Computed values

Q: What does optB88-vdW//r2SCAN+rVV10 give for the reaction N-H* + Ru(EtCp)(dmpd) → N-Ru(EtCp)* + Hdmpd (Ru(EtCp)(dmpd) = (2,4-dimethylpentadienyl)(ethylcyclopentadienyl)ruthenium) at a full inhibitor layer of acetylacetone (enol) (bound by Hacac + NH2* → C5H7O2* + NH3; 3.4 per nm²), less one molecule per cell, on a-Si₃N₄ with 4.3 NH₂/nm² and 4.3 NH/nm² (1.16 nm² cell) (remark: not checked against measurements; a higher saddle may lie on the way; crowded by its periodic images; from a constrained structure, not a true saddle; its edge-sharing tetrahedra may be unusually reactive; one patch of a glass that a learned potential made; the constraint may raise the top; the slab has a lower form)?
A: The reaction barrier from the adsorbed state is 2.83 eV.

Q: What does HSE06-D3(BJ)//r2SCAN+rVV10 with a ωB97M-V cluster correction give for the reaction O-H* + BCl3 → O-BCl2* + HCl (first ligand exchange) on Si(100)-(2×1), with one OH and one H on each dimer, and every OH on the same side of the row (1.18 nm² cell) (remark: r2SCAN+rVV10 missed its lab check on barriers)?
A: The reaction barrier with respect to the adsorbed initial state is 1.12 eV, the ΔE‡ relative to separated reactants is -0.03 eV, the backward activation energy from the adsorbed product complex is 0.99 eV and the maximum rise in energy from any state to a later one on the full reaction and desorption profile is 1.12 eV.

Q: What does rev-vdW-DF2//r2SCAN+rVV10 give for the etch step (*O)2SiF2 + HCOOH(g) → (*O)SiF2(OCHO) + *OH (HCOOH breaking the Si-O back bond) on α-quartz SiO2(0001) with 9.7 geminal silanols per nm² (1.44 nm² cell) (remark: r2SCAN+rVV10 missed its lab check on barriers)?
A: The energy barrier from the adsorbed state is 1.89 eV, the energy of the transition state relative to the isolated reactants is 1.18 eV and the reverse activation energy is 0.45 eV.